GGA-PBEsol gives aluminium niobate (Cmmm, no. 65) (lattice fixed to that of TiNbO4) (remark: without LO-TO splitting) a top zone-centre optical mode of 736 cm-1.

HSE06 hybrid DFT predicts that NaScO2 (R-3m, no. 166) (at 12 GPa) (remark: without LO-TO splitting) has a top zone-centre optical mode of 802 cm-1.

HSE06 hybrid DFT gives ScZrGa (I4mm, no. 107) (remark: without LO-TO splitting) a top zone-centre optical mode of 241 cm-1.

MACE-MPA-0 (machine-learned potential) predicts that MgHgS2 (I-42d, no. 122) (remark: without LO-TO splitting) has a top zone-centre optical mode of 318 cm-1.

r2SCAN meta-GGA gives InSnSb (P63mc, no. 186) (-1.2% uniaxial deformation along [0001]) (remark: without LO-TO splitting) a top zone-centre optical mode of 134 cm-1.

PET-OMAD-S (machine-learned potential) gives hexagonal close-packed barium metal (remark: without LO-TO splitting) a top zone-centre optical mode of 68 cm-1.

HSE06 hybrid DFT predicts that D022 VNi3 (I4/mmm) (-0.75% biaxial strain in the (001) plane) (remark: without LO-TO splitting) has a top zone-centre optical mode of 294 cm-1.

HSE06 hybrid DFT gives Cd3HgTe4 (R3m) (+2.25% uniaxial strain along [1-100]) (remark: without LO-TO splitting) a top zone-centre optical mode of 154 cm-1.

PET-OMat-S (machine-learned potential) predicts that Li2CuAs (F-43m, no. 216) (remark: without LO-TO splitting) has a top zone-centre optical mode of 390 cm-1.

AM05 gives CuAgZn2 (Fm-3m) (remark: without LO-TO splitting) a top zone-centre optical mode of 185 cm-1.

GGA-PBEsol gives BeZnTe2 (R3m, no. 160) (biaxially strained by +4.5% in the (0001) plane) (remark: without LO-TO splitting) a top zone-centre optical mode of 461 cm-1.

GGA-PBEsol gives La2Br4ICl (Amm2, no. 38) (at 1 GPa) (remark: without LO-TO splitting) a top zone-centre optical mode of 208 cm-1.

PET-MAD-S 1.6 (machine-learned potential) predicts that HgTlGaSnBr4 (Cm, no. 8) (remark: without LO-TO splitting) has a top zone-centre optical mode of 132 cm-1.

DFT-LDA gives SbRh3 (Pm-3m, no. 221) (biaxially strained by +2.4% in the (001) plane) (remark: without LO-TO splitting) a top zone-centre optical mode of 230 cm-1.

HSE06 hybrid DFT gives Ir2RhAl3 (Cmmm, no. 65) (remark: without LO-TO splitting) a top zone-centre optical mode of 373 cm-1.

PET-OMAD-S+D3(BJ) (machine-learned potential) predicts that GaAl2P2N (Imm2, no. 44) (remark: without LO-TO splitting) has a top zone-centre optical mode of 546 cm-1.

GGA-PBEsol predicts that V3Mo3Ni2 (R32) (remark: without LO-TO splitting) has a top zone-centre optical mode of 314 cm-1.

r2SCAN meta-GGA gives Na2Pb2S3 (C2/m) (+1.5% uniaxial strain along [001]) (remark: without LO-TO splitting) a top zone-centre optical mode of 255 cm-1.

r2SCAN meta-GGA predicts that Y4BiP2Se (P2/m, no. 10) (remark: without LO-TO splitting) has a top zone-centre optical mode of 295 cm-1.

SevenNet-l3i5 (machine-learned potential) predicts that YCuTl5 (P4/mmm, no. 123) (lattice fixed to that of YCuIn5) (remark: without LO-TO splitting) has a top zone-centre optical mode of 124 cm-1.

HSE12 gives cesium hydrogen sulfide (P21/m, no. 11) (remark: without LO-TO splitting) a top zone-centre optical mode of 2706 cm-1.

GGA-PBEsol gives Ag2Ga2S3Te (C2, no. 5) (biaxially strained by -1.5% in the (001) plane) (remark: without LO-TO splitting) a top zone-centre optical mode of 346 cm-1.

GGA-PBEsol gives NiAs-type magnesium telluride (P63/mmc, no. 194) (biaxially strained by +3% in the (11-20) plane) (remark: without LO-TO splitting) a top zone-centre optical mode of 290 cm-1.

BEEF-vdW gives CsSrAs (P4/nmm, no. 129) (remark: without LO-TO splitting) a top zone-centre optical mode of 142 cm-1.

r2SCAN meta-GGA predicts that Ag2NaAsSe4 (I-4, no. 82) (lattice fixed to that of Ag2CuAsSe4) (remark: without LO-TO splitting) has a top zone-centre optical mode of 293 cm-1.

SevenNet-l3i5 (machine-learned potential) predicts that La2InGa3Al4 (Amm2, no. 38) (+1.6% axial strain along [001] at fixed cross-section) (remark: without LO-TO splitting) has a top zone-centre optical mode of 262 cm-1.

PET-OMat-S (machine-learned potential) predicts that Ni7Cu (Fm-3m) (on the lattice of Pd7Cu) (remark: without LO-TO splitting) has a top zone-centre optical mode of 111 cm-1.

PET-OMAD-S (machine-learned potential) gives PtPdAgMg (Pmmm, no. 47) (remark: without LO-TO splitting) a top zone-centre optical mode of 253 cm-1.

PET-OMat-S (machine-learned potential) gives ZrNi2Si2 (I4/mmm, no. 139) (remark: without LO-TO splitting) a top zone-centre optical mode of 483 cm-1.

GGA-PBEsol predicts that MgScPdNi (F-43m, no. 216) (remark: without LO-TO splitting) has a top zone-centre optical mode of 290 cm-1.

HSE06 hybrid DFT predicts that MgY2ZrN4 (I-42m) (remark: without LO-TO splitting) has a top zone-centre optical mode of 689 cm-1.

r2SCAN meta-GGA predicts that CsBeP (P63/mmc, no. 194) (remark: without LO-TO splitting) has a top zone-centre optical mode of 568 cm-1.